Computed values

## Rb<sub>2</sub>Cu<sub>2</sub>TiS<sub>4</sub> (P4<sub>2</sub>/mcm), (001) biaxial strain, ε = -0.5%
HSE06 results
theoretical lowest direct band-gap energy E<sub>dir</sub>: 3.033 eV

## LaIrPd (Imma), +4.5% equibiaxial strain in (001), other strain components zero
rMS-RPBEl results
electronic density of states near the Fermi level (within about 0.2 eV): 0.730 states/eV per atom

## Ag2ZnSiSSe3 (Cm), +2.4% biaxial strain in the (001) plane, other dimensions held
r²SCAN results
electron effective mass m*: 0.15 m₀

## Co<sub>3</sub>Ni<sub>9</sub>O<sub>16</sub> (P-4m2)
PBE+U results
cell volume per atom: 10.1 Å³ per atom

## Cd<sub>8</sub>SeS<sub>3</sub>Te<sub>4</sub> (C2), fixed Hg<sub>8</sub>SeS<sub>3</sub>Te<sub>4</sub> cell
r²SCAN results
electron effective mass m*: 0.10 m₀

## inverse perovskite Sr<sub>3</sub>GeO (Pnma), (001) biaxial strain, ε = +1.5%
r²SCAN results
longest O–neighbour distance in the first coordination sphere: 2.606 angstrom
ε<sub>zz</sub> (z normal to the (001) plane): -0.919 %

## Ba<sub>2</sub>SrSn<sub>2</sub>O<sub>7</sub> (I4/mmm), at 10 GPa
PBEsol results
remark: doubtful
harmonic average of the effective mass of holes over crystal directions: 2.347 m₀

## As2S2Se (R-3m), +0.75% biaxial strain in the (0001) plane
r²SCAN results
electron effective mass m*: 0.19 m₀

## Rb<sub>2</sub>SBr<sub>4</sub> (I4/mmm)
HSE06 results
bulk modulus: 9 GPa

## MgAg<sub>2</sub>SiTeSe<sub>3</sub> (Cm)
PET-OMat-S (machine-learned potential) results
remark: without LO-TO splitting
highest phonon wavenumber at q = 0 (without LO–TO splitting): 382 cm^-1

## Ba<sub>2</sub>Mg<sub>4</sub>Ni<sub>2</sub>ZnCd (P4mm)
HSEsol results
cell volume per atom: 24.0 Å³ per atom

## K2FeRuO6 (R3m), -1.5% uniaxial strain along [0001], other dimensions held
r²SCAN results
net magnetization: 0.18 μ_B/atom

## MgZr3N (Pm-3m)
MS1 results
cell volume per atom: 18.4 Å³ per atom

## CdNi<sub>2</sub>Al (P4/mmm)
TM results
electronic density of states near the Fermi level (within about 0.2 eV): 0.554 states/eV per atom
mean Fermi speed: 5.045 10⁵ m/s

## TiSiC<sub>2</sub> (R3m), R3m-ordered, unlike-pair fraction 12%
PBEsol results
E<sub>form</sub>: -0.15 eV/atom

## CaTiCl<sub>6</sub> (R-3)
HSE06+BSE results
binding energy E<sub>bind</sub> of the lowest momentum-direct exciton: 1.541 eV
lowest dipole-allowed exciton energy: 2.247 eV
E<sub>onset</sub> (α = 10 μm⁻¹): 2.217 eV